Computed values

orthorhombic RbHg2 (#74), crystal structure from r²SCAN, cell edges a, b, c in order of increasing length by PBEsol -> ballistic conductance per unit area across the (111) plane 0.363 ×10¹⁵ S/m²
OSG (SiCOH) with two methyl groups per three Si atoms (modeled as Si27C18O45H54), one Cl2 molecule, at the transition state in the bottleneck of one simulation cell, centered 1.81 Å from the nearest atom of the unperturbed glass, shortest contact Cl···H 2.61 Å by r2SCAN+rVV10 (remark: the glass is a bond-switching model; for the intact gas, which may also react with the glass; a lower path may be missing; the top is approximate, as no saddle converged) -> maximum guest harmonic frequency in the frozen-host approximation 560 cm⁻¹, rigid-host harmonic frequency ω of guest mode 2 (in descending order of frequency) 140 cm⁻¹, 3rd largest harmonic wavenumber of the guest species with the host immobilized 130 cm⁻¹, 4th highest harmonic frequency of the guest (host atoms fixed) 100 cm⁻¹, 5th highest harmonic frequency of the guest (host atoms fixed) 50 cm⁻¹
sublimation 1/2 Ti2(C6H18N4Si)2(NMe2)4(s) → TiC10H30N6Si(g) (C6H18N4Si has SMILES CN(C)[Si]([N-2])(N(C)C)N(C)C), molecular crystal in the P-1 structure, primitive cell of 1 formula unit by rev-vdW-DF2 (remark: this method missed its lab check on differences between like compounds; this functional's sublimation energies depend on the pseudopotentials) -> sublimation energy excluding zero-point and thermal contributions 303.5 kJ/mol, ΔH_subl at T = 298 K 299.4 kJ/mol
gas-phase dissociative electron attachment e⁻ + Mg(OH)(OiPr) → Mg(OH) + OiPr⁻ by r2SCAN-D4//ωB97X-D3(BJ) (remark: not checked against measurements) -> 0 K thermochemical threshold energy 2.17 eV
amorphous Ga2O3, O atom (bonded to 3 Ga; 3.08 Å from the defect) at interstitial H (charge -1; as a hydroxyl; nearest metals Ga at 2.4 Å, Ga at 2.4 Å, Ga at 2.5 Å, Ga at 2.8 Å and Ga at 3.2 Å) by r²SCAN (remark: not checked against measurements; a learned potential made the glass; metals trap two of the electrons, and in HSE06 such forms are almost never as stable as charge +1; includes a lasting rearrangement of the glass; without the cell's charged background, about 0.2 eV higher per unit of positive charge; with the core hole its sign may differ) -> initial-state O 1s core-level shift (CLS) from the mean O binding energy in the defect-free film 0.22 eV, ΔE_B(O 1s, initial state) with respect to the same site in the defect-free cell 0.09 eV
TiSi2(001) (Strukturbericht C54, clean surface), surface Ti atom (bonded to 8 Si, and to F of the adsorbate; 0.1 Å above the adsorbate-free surface's top heavy atom; one of 3 alike) beside reacted SF6 (split into F3S (on Si) and 3 × F (on Ti)), surface coverage 0.64 nm⁻² by RPBE ΔSCF on r2SCAN+rVV10 geometries (remark: its lab check passed, but had no case like this; the thin slab distorts; the surface is metastable, as it has a lower form; other products may be lower) -> Ti 2p3/2 binding energy shift relative to the substrate peak 1.04 eV
free-standing (001) slab of polar orthorhombic (Pca21) HfO2 with 6 cation layers, polar c axis, 2 F⁻ adsorbed on the positive surface and 2 O replaced by F on the negative surface per 26 Å² cell, faces labeled by the as-cut polarization by r2SCAN+rVV10 (remark: not checked against measurements) -> polymorph energy of the bulk from which the slab was cut, measured from the monoclinic (P21/c) bulk 44.8 meV per cation
second transition state in the aqueous cleavage of the Zn-O bond of Zn(OH)(H2O)2-OZn(OH)(H2O)2 (a cluster model of an oxide of In, Ga, Zn or Sn, such as IGZO or ITO) by HF with H3O⁺, 3 further explicit waters, etchant at 1 mol/L, its parts already together, a path on which the metal first binds the new group; at this point: Zn-O breaks by ωB97M-V/SMD//B3LYP-D4 -> Wiberg bond index of the Zn–O bond to the leaving group 0.04, IAO atomic charge at the Zn centre 1.56 e, q_IAO(leaving O) -1.11 e